Calculated properties

Calculations on tetragonal AlPdBaSi2 [I-4m2, no. 119] with r²SCAN yield a plasma energy ħω_p of 4.13 eV, a root mean square (RMS) electron velocity on the Fermi surface of 6.93 ×10⁵ m/s, a ρ·λ of 20.9 ×10⁻¹⁶ Ω m², a lowest Drude plasma frequency of 3.10 eV, a ħω_p (max) of 4.55 eV and a ρλ product along the best axis of 18.1 ×10⁻¹⁶ Ω m². Calculations on monoclinic CoScLuSi2 [C2/m, no. 12] with r²SCAN yield a plasma energy ħω_p of 1.98 eV, a root mean square (RMS) electron velocity on the Fermi surface of 2.41 ×10⁵ m/s, a ρ·λ of 33.6 ×10⁻¹⁶ Ω m², a lowest Drude plasma frequency of 1.24 eV, a ħω_p (max) of 2.28 eV and a ρλ product along the best axis of 25.8 ×10⁻¹⁶ Ω m². With r²SCAN, we obtain for tetragonal RhNiLaGe2 [P4/nmm, no. 129] a plasma energy ħω_p of 3.67 eV, a root mean square (RMS) electron velocity on the Fermi surface of 4.90 ×10⁵ m/s, a ρ·λ of 18.3 ×10⁻¹⁶ Ω m², a lowest Drude plasma frequency of 1.95 eV, a ħω_p (max) of 4.28 eV and a ρλ product along the best axis of 13.4 ×10⁻¹⁶ Ω m². With r²SCAN, we obtain for tetragonal Zn5AuNi2Mg2 [P4/mbm, no. 127] a plasma energy ħω_p of 5.53 eV, a root mean square (RMS) electron velocity on the Fermi surface of 7.06 ×10⁵ m/s, a ρ·λ of 12.2 ×10⁻¹⁶ Ω m², a lowest Drude plasma frequency of 5.18 eV, a ħω_p (max) of 6.17 eV and a ρλ product along the best axis of 11.2 ×10⁻¹⁶ Ω m². Calculations on hexagonal Ti2Zr3Sc [P-62m, no. 189] with r²SCAN yield a plasma energy ħω_p of 2.10 eV, a root mean square (RMS) electron velocity on the Fermi surface of 2.36 ×10⁵ m/s, a ρ·λ of 28.6 ×10⁻¹⁶ Ω m², a lowest Drude plasma frequency of 1.73 eV, a ħω_p (max) of 2.26 eV and a ρλ product along the best axis of 26.9 ×10⁻¹⁶ Ω m². Calculations on La2Cu4InGe3 [P-4m2] with r²SCAN yield a plasma energy ħω_p of 4.51 eV, a root mean square (RMS) electron velocity on the Fermi surface of 6.40 ×10⁵ m/s, a ρ·λ of 16.3 ×10⁻¹⁶ Ω m², a lowest Drude plasma frequency of 3.39 eV, a ħω_p (max) of 4.98 eV and a ρλ product along the best axis of 13.6 ×10⁻¹⁶ Ω m². Calculations on orthorhombic Al4Ag4La3 [Immm, no. 71] with r²SCAN yield a plasma energy ħω_p of 3.55 eV, a root mean square (RMS) electron velocity on the Fermi surface of 3.84 ×10⁵ m/s, a ρ·λ of 16.3 ×10⁻¹⁶ Ω m², a lowest Drude plasma frequency of 2.79 eV, a ħω_p (max) of 4.50 eV and a ρλ product along the best axis of 9.69 ×10⁻¹⁶ Ω m². Calculations on L12 SnNi3 with r²SCAN yield a plasma energy ħω_p of 1.74 eV, a root mean square (RMS) electron velocity on the Fermi surface of 1.55 ×10⁵ m/s and a ρ·λ of 30.3 ×10⁻¹⁶ Ω m².